{"formula": "amorphous solid Ru72Al18C10", "case": "generated by melt quenching", "xc": "PBEsol", "remark": "some light atoms bonded to each other; a learned potential made the glass", "mass density [g/cm^3]": 10.0}
{"formula": "amorphous In-Ga-Zn-O (In:Ga:Zn = 5:1:3)", "case": "O atom (bonded to 1 In, 1 Ga and 2 Zn; 1.98 Å from the defect) at an O vacancy (charge +2; the missing O was bonded to 2 In and 2 Zn; nearest metals Zn at 1.8 Å, Zn at 2.0 Å, In at 2.4 Å, In at 2.4 Å and Ga at 3.1 Å)", "xc": "HSE06 on r2SCAN geometries", "remark": "such values missed their lab check; a learned potential made the glass; includes a lasting rearrangement of the glass", "¹⁷O C_Q [MHz]": -2.15}
{"formula": "Mo(C6H6)2(ads) → Mo(C6H6)(ads) + C6H6(ads) on Mo(321)", "xc": "r2SCAN+rVV10//rev-vdW-DF2", "remark": "this method puts whole depositions too far uphill; an adsorbate's ring lies on the surface, and has nearly left its metal", "reaction energy with each species adsorbed separately [eV]": -0.81}
{"formula": "the gas-phase protolysis Pt(CH2CHCH2)2 + HBr → Pt(CH2CHCH2)Br + CH3CHCH2", "xc": "r2SCAN-D4//ωB97X-D3(BJ)", "remark": "the same calculation in ωB97M-V missed its lab check on transition metals' reaction enthalpies", "molar reaction enthalpy ΔrH at T = 298 K [kJ mol⁻¹]": -40.7}
{"formula": "F on O's site in amorphous In-Ga-Zn oxide (In:Ga:Zn = 10:1:1)", "case": "at an O site originally bonded to Ga at 1.86 Å, Ga at 1.87 Å, Zn at 1.97 Å", "xc": "HISS", "remark": "a learned potential made the glass; not checked against measurements; one site in one model; includes a lasting rearrangement of the glass", "reaction energy Er for occupying the vacant O site from ½F2 (charge state going from +2 to +1, electron chemical potential at the CBM, negative if downhill) [eV]": -4.73}
{"formula": "near-interface V_Al, SiO2 on the polar faces of Al0.25Ga0.75N", "case": "3.1 Å deep in Al0.25Ga0.75N, measured from interface 1 (metal-polar (0001) face of Al0.25Ga0.75N against SiO2), 4 N neighbours", "xc": "HISS", "remark": "one site in one model; includes a wider rearrangement of the stack; not converged with the cell's size; the same calculation in HSE06 missed its lab check", "effective U for charge state -2 [eV]": 0.18}
{"formula": "gaseous Y(tBu)Cl2", "case": "name: (tert-butyl)dichloroyttrium", "xc": "binary-encounter-Bethe (BEB) theory on G0W0 levels//ωB97X-D3(BJ)", "remark": "not checked against measurements", "total ionization cross section at an incident electron energy of 70 eV [Å²]": 23.6, "total ionization cross section at an incident electron energy of 100 eV [Å²]": 22.6, "total ionization cross section at an incident electron energy of 200 eV [Å²]": 17.5, "total ionization cross section at an incident electron energy of 500 eV [Å²]": 10.0, "total ionization cross section at an incident electron energy of 1000 eV [Å²]": 6.03}
{"formula": "aqueous TaO(OH)2-OTaO(OH)2 + F⁻ reaction (Ta–O cleavage, Ta2O5 cluster model)", "case": "1 further explicit water, [etchant] = 1 M, path with the metal binding the incoming group first", "xc": "LC-ωPBE-D3(BJ)/SMD//B3LYP-D4", "remark": "this method missed its lab check; the metal has fewer neighbors than in many solids, so may react far more easily than its film; the metal may hold too few waters; with so few waters the barrier may be far off; ωB97M-V's barriers on metals are below measured ones; forms with a further bridge, which can be much lower, were left out", "Gibbs energy of activation at 25 °C taken as the largest increase from the reactants or any preceding minimum [kJ mol⁻¹]": 48.1, "log10 of the reaction rate per bond in 1/s from the Eyring equation at 25 °C with 1 M etchant": 4.4}
{"formula": "O-vacancy defect near the interface of an amorphous La2O3 film on amorphous SiO2", "case": "layer: amorphous SiO2, distance from interface 1: 1.6 Å, bonded atoms: 2 Si, Fermi level: VBM of a-La2O3, reference: O2 molecules", "xc": "r²SCAN", "remark": "one site in one model; a nearby site is lower; a lower state of another sort isn't counted; not checked against measurements", "E_form(q = +1) [eV]": 5.59}
{"formula": "monoclinic HfO2", "sg": "P21/c", "case": "Nb on Hf's site next to interstitial H, net spin 0 μB at charge 0 and 1 μB at charge -1", "xc": "r²SCAN", "remark": "this method missed its lab check", "(0/−1) thermodynamic transition level above the valence band edge [eV]": 3.59, "(0/−1) thermodynamic transition level below the conduction band edge [eV]": 0.99}
{"formula": "iridium monosilicide (IrSi)", "sg": "Pnma, orthorhombic", "case": "Sb diffusing by the vacancy mechanism, Si-substitutional, in a pair with V_Si, axes chosen so that c > a > b, rich limits at Δμi = 0 or zero vacancy formation energy, whichever is reached first, without other compounds", "xc": "optB86b-vdW on r2SCAN geometries", "remark": "the same calculation in r2SCAN missed its lab check; an upper bound; diffusion in real samples may be far faster", "Q with thermal equilibrium vacancies (Ir-rich limit) [eV]": 3.20, "Q with thermal equilibrium vacancies (Si-rich limit) [eV]": 4.50}
{"formula": "amorphous In-Ga-Zn-O (In:Ga:Zn = 5:1:6)", "case": "O atom (bonded to 2 In and 2 Zn; 3.99 Å from the defect) at interstitial H (charge +1; as a hydroxyl; nearest metals Ga at 2.6 Å, In at 2.7 Å, In at 2.8 Å, In at 2.9 Å and Zn at 3.3 Å)", "xc": "r²SCAN", "remark": "such values missed their lab check; a learned potential made the glass", "¹⁷O C_Q [MHz]": -1.99, "asymmetry ηQ of the quadrupole coupling tensor": 0.77}